Q: What does DFT (r2SCAN) give for tetragonal SrCaGe (space group P4/nmm, No. 129) (remark: doubtful: the result may have an error that comes from the set-up or the analysis)?
A: The modulus of rigidity (Hill average) is 21.09 GPa, the polycrystalline Young's modulus (Hill) is 52.30 GPa and the elastic tensor component C$_{44}$ is 19.57 GPa.

Q: What does PET-MAD-S 1.6 (machine-learned potential) give for hexagonal La$_6$Pt$_4$CuAuIn$_6$ (space group P-62m, No. 189)?
A: The modulus of rigidity (Hill average) is 37.62 GPa, the polycrystalline Young's modulus (Hill) is 97.07 GPa, the elastic tensor component C$_{11}$ is 119.5 GPa, the elastic tensor component C$_{12}$ is 42.40 GPa, the elastic tensor component C$_{13}$ is 62.98 GPa and the elastic tensor component C$_{33}$ is 120.4 GPa.

Task: estimate the GFN1-xTB (tight binding) result for tetragonal ordered Al$_{0.5}$Ga$_{0.5}$P$_{0.5}$As$_{0.5}$ (space group I-4m2, No. 119).
Answer: modulus of rigidity (Hill average) 33.74 GPa, polycrystalline Young's modulus (Hill) 88.69 GPa, VRH Poisson's ratio 0.314, isotropic aggregate V$_P$ 5.133 km/s, transverse wave speed c$_T$ in a polycrystalline solid 2.672 km/s and elastic Debye temperature θ$_D$ 341.0 K

Q: What does r2SCAN+D3(BJ) give for trigonal AlSCl (space group P3m1, No. 156)?
A: The modulus of rigidity (Hill average) is 16.00 GPa, the polycrystalline Young's modulus (Hill) is 40.54 GPa, the elastic tensor component C$_{11}$ is 96.15 GPa, the elastic tensor component C$_{12}$ is 28.87 GPa, the elastic tensor component C$_{13}$ is 6.24 GPa and the elastic tensor component C$_{33}$ is 31.79 GPa.

Task: estimate the SevenNet-l3i5 (machine-learned potential) result for cubic MgRuCoGe (space group F-43m, No. 216).
Answer: modulus of rigidity (Hill average) 41.66 GPa, polycrystalline Young's modulus (Hill) 116.1 GPa, elastic tensor component C$_{11}$ 229.8 GPa, elastic tensor component C$_{12}$ 157.5 GPa, elastic tensor component C$_{44}$ 45.83 GPa and VRH Poisson's ratio 0.393

Q: What does PET-MAD-S 1.6+D3(BJ) (machine-learned potential) give for Sb2SeTe2 (space group P21/m)?
A: The modulus of rigidity (Hill average) is 16.83 GPa, the polycrystalline Young's modulus (Hill) is 42.08 GPa and the VRH Poisson's ratio is 0.250.

Task: estimate the SevenNet-0 (machine-learned potential) result for fergusonite YNbO$_4$ (space group C2/c, No. 15).
Answer: modulus of rigidity (Hill average) 50.65 GPa, polycrystalline Young's modulus (Hill) 134.5 GPa, VRH Poisson's ratio 0.328, isotropic aggregate V$_P$ 6.099 km/s, transverse wave speed c$_T$ in a polycrystalline solid 3.085 km/s and elastic Debye temperature θ$_D$ 440.4 K

Task: estimate the MACE-MPA-0 (machine-learned potential) result for tetragonal PbCd$_2$HgSe$_4$ (space group I-42m, No. 121).
Answer: modulus of rigidity (Hill average) 5.79 GPa, polycrystalline Young's modulus (Hill) 16.44 GPa, elastic tensor component C$_{11}$ 41.31 GPa, elastic tensor component C$_{12}$ 31.07 GPa, elastic tensor component C$_{13}$ 30.78 GPa and elastic tensor component C$_{33}$ 39.91 GPa

Task: estimate the PET-OMAD-S (machine-learned potential) result for monoclinic ordered Mg$_{0.25}$Zn$_{0.75}$MoO$_4$ (space group C2, No. 5).
Answer: modulus of rigidity (Hill average) 32.81 GPa, polycrystalline Young's modulus (Hill) 91.38 GPa, largest normal-mode wavenumber at the simulation cell's Brillouin-zone center 859.7 cm-1, E$_{mix}$ (ref. ZnMoO$_4$ and MgMoO$_4$, both P2/c) -0.264 meV/atom, VRH Poisson's ratio 0.393 and isotropic aggregate V$_P$ 5.820 km/s

Task: estimate the PET-OMat-S (machine-learned potential) result for La2Cu5PdAl (space group Cm).
Answer: modulus of rigidity (Hill average) 18.38 GPa, polycrystalline Young's modulus (Hill) 51.26 GPa, largest normal-mode wavenumber at the simulation cell's Brillouin-zone center 263.9 cm-1, VRH Poisson's ratio 0.395, isotropic aggregate V$_P$ 3.755 km/s and transverse wave speed c$_T$ in a polycrystalline solid 1.567 km/s

Task: estimate the PET-OMAD-S (machine-learned potential) result for monoclinic In$_3$GaAl$_2$As$_5$P (space group Cm, No. 8).
Answer: modulus of rigidity (Hill average) 30.18 GPa, polycrystalline Young's modulus (Hill) 77.73 GPa, largest normal-mode wavenumber at the simulation cell's Brillouin-zone center 412.1 cm-1, E$_{mix}$ (ref. In$_3$GaAl$_2$As$_6$ and In$_3$GaAl$_2$P$_6$, both Cm) 0.018 meV/atom, VRH Poisson's ratio 0.288 and Vickers hardness (empirical model) 4.557 GPa

Task: estimate the MACE-MPA-0 (machine-learned potential) result for Pt6Al5In3Si (space group R3).
Answer: modulus of rigidity (Hill average) 45.41 GPa, polycrystalline Young's modulus (Hill) 122.6 GPa, largest normal-mode wavenumber at the simulation cell's Brillouin-zone center 300.1 cm-1, E$_{mix}$ (ref. Pt$_6$In$_8$Si and Pt$_6$Al$_8$Si, both R-3) 58.42 meV/atom, VRH Poisson's ratio 0.350 and isotropic aggregate V$_P$ 4.295 km/s

Task: estimate the hybrid DFT (HSE06) result for monoclinic ordered In$_{0.25}$Ga$_{0.75}$P$_{0.75}$As$_{0.25}$ (space group Pm, No. 6).
Answer: modulus of rigidity (Hill average) 47.54 GPa, polycrystalline Young's modulus (Hill) 117.6 GPa, VRH Poisson's ratio 0.237, Vickers hardness (empirical model) 7.179 GPa, isotropic aggregate V$_P$ 5.479 km/s and transverse wave speed c$_T$ in a polycrystalline solid 3.217 km/s

Task: estimate the PET-OMat-S+D3(BJ) (machine-learned potential) result for monoclinic Hf$_2$PtSe$_4$Te$_2$ (space group Cm, No. 8) (remark: doubtful: the cell is unstable against strain in DFT).
Answer: modulus of rigidity (Hill average) 20.98 GPa, polycrystalline Young's modulus (Hill) 52.28 GPa and VRH Poisson's ratio 0.246

Q: What does PET-MAD-S 1.6 (machine-learned potential) give for LaYNi2O5 (space group Pm)?
A: The modulus of rigidity (Hill average) is 55.58 GPa, the polycrystalline Young's modulus (Hill) is 147.5 GPa, the largest normal-mode wavenumber at the simulation cell's Brillouin-zone center is 611.5 cm-1, the E$_{mix}$ (ref. La$_2$Ni$_2$O$_5$ and Y$_2$Ni$_2$O$_5$, both P42/m) is 13.16 meV/atom, the VRH Poisson's ratio is 0.327 and the isotropic aggregate V$_P$ is 5.818 km/s.

Q: What does DFT (PBEsol) give for trigonal BaFeO$_6$I (space group P312, No. 149) (remark: not the ground state)?
A: The modulus of rigidity (Hill average) is 36.09 GPa, the polycrystalline Young's modulus (Hill) is 95.45 GPa, the elastic tensor component C$_{11}$ is 174.7 GPa, the elastic tensor component C$_{12}$ is 92.26 GPa, the elastic tensor component C$_{13}$ is 50.97 GPa and the elastic tensor component C$_{33}$ is 108.7 GPa.